DFT results

At the r2SCAN+rVV10 level, CsAuBr2 in R-3m, rhombohedral shows a mean Bader charge on cesium atoms of 0.87 e, a mean Bader charge on gold atoms of 0.13 e and a mean Bader charge on bromine atoms of -0.50 e.
At the r2SCAN meta-GGA level, Ti3NbFe4 in P4/mmm, tetragonal shows a ρλ product along the least favorable axis of 10.5 ×10⁻¹⁶ Ω m² and a degree of spin polarization of the current of 34 %.
At the r2SCAN meta-GGA level, Ti4TaC5 in I4/m, tetragonal shows an elastic modulus c16 of 4.9 GPa.
According to r2SCAN meta-GGA, Pd7Cu3 in C2/m, monoclinic has a V/N of 14 Å3/atom.
According to r2SCAN meta-GGA, RhSbAs in P21/c, monoclinic has an elastic modulus c44 of 72.7 GPa, an elastic modulus c55 of 67.8 GPa, an elastic modulus c66 of 95.1 GPa, an elastic modulus c15 of 14.1 GPa, an elastic modulus c25 of -15.7 GPa and an elastic modulus c35 of -26.9 GPa.
At the r2SCAN meta-GGA level, AuBiAs2 in C2/m, monoclinic shows a gold 5d occupation number per atom of 9.6, a mean energy of the filled gold 5d states measured from the Fermi level of -4.88 eV, a bismuth 6s occupation number per atom of 1.9, a mean energy of the filled bismuth 6s states measured from the Fermi level of -11.02 eV, a bismuth 6p occupation number per atom of 3.1 and a mean energy of the filled bismuth 6p states measured from the Fermi level of -3.24 eV.
According to r2SCAN meta-GGA, VCuZnAl in P4mm, tetragonal has a log-log slope of magnetic moment versus volume of 2.51 and a bulk modulus of elasticity of 125 GPa.
At the r2SCAN+rVV10 shifted to the HSE06 gap level, NaLiBr2 in I-42d, tetragonal shows a static index of refraction (electronic only) of 1.60, an ε∞ of 2.58, a refractive index at a wavelength of 589 nm of 1.63, a birefringence in the long-wavelength limit of 0.002, an optical anisotropy Δn (589 nm) of 0.002 and a reciprocal dispersive power of 37.
According to r2SCAN meta-GGA, Nb12CuSn3 in Pmmm, orthorhombic has a real part of the dielectric constant at a wavelength of 633 nm of -4.4 and an optical dielectric constant (imaginary part, 633 nm) of 28.
According to r2SCAN+rVV10, K3RuCl6 in P21/c, monoclinic has a Ru–Cl nearest-neighbor distance of 2.37 Å and a K–Cl nearest-neighbor distance of 2.98 Å.
At the r2SCAN+U level, GaTiF6 in P-1, triclinic shows an elastic modulus c45 of -3.1 GPa, an elastic modulus c46 of -13.0 GPa and an elastic modulus c56 of -28.7 GPa.
According to r2SCAN meta-GGA, RaPtTeO6 in P312, trigonal has a computed bandgap energy of 2.6 eV.
At the r2SCAN meta-GGA level, Ti12NiZn3 in P4/mmm, tetragonal shows a formation energy per atom of -0.1 eV per atom.
According to r2SCAN meta-GGA, KCu(CO3)2 in R-3, rhombohedral has a C–O nearest-neighbor distance of 1.28 Å, a Cu–O nearest-neighbor distance of 1.99 Å and a K–O nearest-neighbor distance of 2.69 Å.
According to r2SCAN meta-GGA, Y2Rh5Ga2Bi in P4/mbm, tetragonal has a free-carrier plasma frequency of 3.20 eV, an rms band velocity at the Fermi level of 5.60 ×10⁵ m/s, a product of resistivity and mean free path of 28.4 ×10⁻¹⁶ Ω m², a minimum plasma frequency of 1.31 eV, a largest principal plasma frequency of 5.21 eV and a ρ × λ (best axis) of 10.8 ×10⁻¹⁶ Ω m².
At the r2SCAN+rVV10 level, Ba8RhAg2 in C2/m shows a mean Bader charge on barium atoms of 0.58 e, a mean Bader charge on rhodium atoms of -1.92 e and a mean Bader charge on silver atoms of -1.35 e.
At the r2SCAN meta-GGA level, Ti5V5Si6 in Amm2, orthorhombic shows a magnetization M of 0.0 μB/atom.
According to r2SCAN+rVV10, C10H8BrNO2 in P-1, triclinic has a K/G of 3.30, a longitudinal sound velocity of 3.26 km s⁻¹, a vt of 1.51 km s⁻¹, an average sound velocity of 1.70 km s⁻¹, a Debye temperature of 233 K and a minimum lattice contribution to the thermal conductivity of 0.74 W m-1 K-1.
At the r2SCAN meta-GGA level, AuGeTe in Pca21, orthorhombic shows a principal EFG component Vzz at the Ge site of 4.04 ×10²¹ V/m², an EFG asymmetry (Ge) of 0.30, a magnitude of the Ge quadrupole coupling constant of 19.1 MHz, a highest NQR transition frequency for Ge of 3.16 MHz, a principal EFG component Vzz at the Te site of -6.60 ×10²¹ V/m² and an EFG asymmetry (Te) of 0.64.
According to r2SCAN+U, Na3Sr2WO6 in C2/m has a magnetization M of 0.0 μB/atom.
According to r2SCAN meta-GGA, Pa2NiSi3 in Pmm2 has a principal EFG component Vzz at the Ni site of -1.49 ×10²¹ V/m², an EFG asymmetry (Ni) of 0.16, a magnitude of the Ni quadrupole coupling constant of 5.82 MHz and a highest NQR transition frequency for Ni of 2.92 MHz.
According to r2SCAN meta-GGA, MgZr2Ni2 in P4/mbm, tetragonal has a mean Bader charge on magnesium atoms of 1.42 e, a mean Bader charge on zirconium atoms of 1.23 e and a mean Bader charge on nickel atoms of -1.94 e.
According to r2SCAN meta-GGA, ScNi2Si2 in P4/nmm, tetragonal has a formation energy per atom of -0.8 eV per atom.
According to r2SCAN+U+rVV10, Rb3Mn2I2Cl5 in I4/mmm, tetragonal has an effective mass of electrons of 1.40 m₀.